When Rh6RuMn (space group P4/mmm, no. 123) is calculated with r2SCAN + spin-orbit coupling, the orbital moments (spins along a, Mn) is 0.024 μB and the orbital moments (spins along c, Mn) is 0.024 μB.
We ran r2SCAN + spin-orbit coupling on Co4Hf3Mg (space group R-3m, no. 166) and found that its orbital moments (spins along c, Mg) is -0.003 μB and its orbital moments (spins along a, Mg) is -0.003 μB.
We ran r2SCAN + spin-orbit coupling on HfNbMn4 (space group F-43m) and found that its orbital moments (spins along [110], Hf) is 0.013 μB, its orbital moments (spins along [110], Nb) is -0.029 μB, its orbital moments (spins along [110], Mn) is -0.008 μB, its orbital moments (spins along [−1 1 −0.87], Hf) is -0.014 μB, its orbital moments (spins along [−1 1 −0.87], Nb) is -0.024 μB and its orbital moments (spins along [−1 1 −0.87], Mn) is -0.005 μB.
We ran r2SCAN + spin-orbit coupling on In2Pt9Mo (space group P4/mmm, no. 123) and found that its orbital moments (spins along c, Mo) is 0.048 μB and its orbital moments (spins along a, Mo) is 0.026 μB.
We ran r2SCAN + spin-orbit coupling on Mn2Ni5Pt (space group Pbam) and found that its orbital moments (spins along a, Mn) is 0.014 μB, its orbital moments (spins along a, Pt) is 0.045 μB, its orbital moments (spins along b, Mn) is 0.014 μB and its orbital moments (spins along b, Pt) is 0.042 μB.
We ran r2SCAN + spin-orbit coupling on Ti2FeNiIr2Al2 (space group P-4m2) and found that its orbital moments (spins along c, Fe) is 0.023 μB, its orbital moments (spins along c, Ni) is 0.009 μB, its orbital moments (spins along a, Fe) is 0.023 μB and its orbital moments (spins along a, Ni) is 0.008 μB.
We ran r2SCAN + spin-orbit coupling on BaMnAgAs2 (space group I-4m2) and found that its orbital moments (spins along c, Mn) is 0.012 μB, its orbital moments (spins along c, As) is 0.006 μB, its orbital moments (spins along a, Mn) is 0.015 μB and its orbital moments (spins along a, As) is 0.008 μB.
We ran r2SCAN + spin-orbit coupling on Au3FeSc4 (space group P4/mmm, no. 123) and found that its orbital moments (spins along c, Fe) is 0.063 μB and its orbital moments (spins along a, Fe) is 0.065 μB.
We ran r2SCAN + spin-orbit coupling on Co9Sc2La (space group R-3m, no. 166) and found that its orbital moments (spins along c, La) is -0.029 μB, its orbital moments (spins along c, Sc) is -0.019 μB, its orbital moments (spins along a, La) is -0.021 μB and its orbital moments (spins along a, Sc) is -0.014 μB.
When Ga4Co5Fe (space group P4/mmm, no. 123) is calculated with r2SCAN + spin-orbit coupling, the orbital moments (spins along c, Fe) is 0.048 μB and the orbital moments (spins along a, Fe) is 0.046 μB.
We ran r2SCAN + spin-orbit coupling on CaCo2As2 (space group I4/mmm) and found that its orbital moments (spins along a, Co) is 0.028 μB.
When VCuCsCl6 (space group C2, no. 5) is calculated with r2SCAN + spin-orbit coupling, the orbital moments (spins along [0.72 0 1], Cu) is 0.025 μB and the orbital moments (spins along [0.72 0 1], V) is -0.036 μB.